First-principles data

At the optB86b-vdW on r2SCAN geometries level, vacancy-mediated bismuth diffusion in Ir-Al compound IrAl (space group Pm-3m, No. 221) (on the Ir sublattice, in a pair with one Ir vacancy) (remark: the same calculation in r2SCAN missed its lab check; may not be converged with the cell's size; an upper bound) shows an extrinsic diffusion activation energy (fixed vacancy concentration) of 3.38 eV.